amorphous Hf66Al34 oxide; r2SCAN+rVV10 (remark: a learned potential made the glass; this method failed its lab check; its conductivities tend to be low); vibrational thermal conductivity at 100 K in the Allen–Feldman model: 0.374 W/m·K; vibrational thermal conductivity at 150 K in the Allen–Feldman model: 0.540 W/m·K; vibrational thermal conductivity at 200 K in the Allen–Feldman model: 0.675 W/m·K; vibrational thermal conductivity at 250 K in the Allen–Feldman model: 0.776 W/m·K; vibrational thermal conductivity at 400 K in the Allen–Feldman model: 0.947 W/m·K; vibrational thermal conductivity at 500 K in the Allen–Feldman model: 1.00 W/m·K
amorphous Li–O–B (23.6 at.% Li, 50.6 at.% O and 25.9 at.% B); r2SCAN+rVV10 (remark: a learned potential made the glass); harmonic heat capacity at 500 K: 1.52 J/g·K; harmonic heat capacity at 600 K: 1.63 J/g·K
amorphous Nb2O5, interstitial F, mean over sites; HSE06 (remark: this method missed its lab check; a learned potential made the glass); vertical trap level above the valence band edge for q = 0 → -1: 2.85 eV; vertical charge transition level below the CBM, charge 0 to -1: 1.46 eV
amorphous Si62Y26B12 oxide; r2SCAN with HSE06's shift (remark: a learned potential made the glass); calculated E_Tauc: 6.521 eV; refractive index at 633 nm: 1.614
amorphous Sb22Te59Se19; r2SCAN+rVV10 (remark: a learned potential made the glass); harmonic heat capacity at 500 K: 0.211 J/g·K; harmonic heat capacity at 600 K: 0.212 J/g·K
amorphous HfSiO4, Ta on Hf's site; HSE06 (remark: this method missed its lab check; a learned potential made the glass; only 3 of 6 sites gave a value); standard deviation over sites of the vertical charge transition level above the VBM, charge +1 to 0: 0.21 eV
amorphous Ge15Sb7As5Se73; r2SCAN with HSE06's shift (remark: a learned potential made the glass); refractive index at 1550 nm: 2.705
amorphous Sn23.2W6In2.5O68.3; r2SCAN+rVV10 (remark: a learned potential made the glass); harmonic heat capacity at 100 K: 0.154 J/g·K; harmonic heat capacity at 150 K: 0.226 J/g·K; harmonic heat capacity at 200 K: 0.282 J/g·K; harmonic heat capacity at 250 K: 0.323 J/g·K; harmonic heat capacity at room temperature: 0.355 J/g·K; harmonic heat capacity at 400 K: 0.396 J/g·K
amorphous Al20.6Hf12.5Ti3.7O63.2; r2SCAN+rVV10 (remark: a learned potential made the glass; this method failed its lab check; its conductivities tend to be low); vibrational thermal conductivity at 100 K in the Allen–Feldman model: 0.391 W/m·K; vibrational thermal conductivity at 150 K in the Allen–Feldman model: 0.602 W/m·K; vibrational thermal conductivity at 200 K in the Allen–Feldman model: 0.773 W/m·K; vibrational thermal conductivity at 250 K in the Allen–Feldman model: 0.902 W/m·K; vibrational thermal conductivity at 400 K in the Allen–Feldman model: 1.12 W/m·K; vibrational thermal conductivity at 500 K in the Allen–Feldman model: 1.19 W/m·K
amorphous Sb42Ge22Se36; r2SCAN+rVV10 (remark: a learned potential made the glass); ρ: 5.403 g/cc; Young's modulus: 29.943 GPa; mean coordination number ⟨r⟩: 2.950; mean bond distance: 2.653 Å; formation energy: -0.042 eV atom⁻¹
amorphous HfAl2O5, H on O's site; HSE06 (remark: this method missed its lab check; a learned potential made the glass; only 3 of 6 sites gave a value); standard deviation over sites of the vertical charge transition level above the VBM, charge 0 to +1: 0.41 eV
amorphous SbSe (atomic ratio Sb:Se = 43:57); r2SCAN+rVV10 (remark: a learned potential made the glass); harmonic heat capacity at 100 K: 0.200 J/g·K; harmonic heat capacity at 150 K: 0.227 J/g·K; harmonic heat capacity at 200 K: 0.239 J/g·K; harmonic heat capacity at 250 K: 0.245 J/g·K; harmonic heat capacity at room temperature: 0.248 J/g·K; harmonic heat capacity at 400 K: 0.252 J/g·K